Simulation summary

formula & case & functional & remark & gallium 2p3/2 ionisation energy referred to the adsorbate-free surface's vacuum level after calibration against a single measured line [eV] \\
\hline
OH-terminated amorphous InGaZnO$_4$ (6.9 OH nm⁻²) & Ga atom (bonded to 3 C, and to O of the surface) of intact adsorbed GaEt3, 0.86 nm⁻² coverage & r²SCAN ΔSCF on r²SCAN+rVV10 geometries & its lab check passed, but had no case like this; one small patch, and a learned potential made the glass; the surface is metastable, as it has a lower form; its calibration, in a metal, may not carry over & 1120.81 \\